DFT results

At the ωB97M-V//ωB97X-D3(BJ) level, gaseous ReBr4 (name: rhenium tetrabromide) shows a Re 5d share of the extra electron's orbital in the relaxed anion of 60 %, a Br 4p share of the extra electron's orbital in the relaxed anion of 39 % and a root-mean-square radius of the extra electron's orbital in the relaxed anion of 2.0 Å.
At the ωB97M-V//ωB97X-D3(BJ) level, gaseous ReOCl3 (name: trichlorooxorhenium) shows a Re 5d share of the extra electron's orbital in the relaxed anion of 74 %, a Cl 3p share of the extra electron's orbital in the relaxed anion of 22 % and a root-mean-square radius of the extra electron's orbital in the relaxed anion of 1.6 Å.
According to ωB97M-V//ωB97X-D3(BJ), gaseous ReBr3 (name: rhenium tribromide) has a Re 5d share of the extra electron's orbital in the relaxed anion of 56 %, a Br 4p share of the extra electron's orbital in the relaxed anion of 40 % and a root-mean-square radius of the extra electron's orbital in the relaxed anion of 2.0 Å.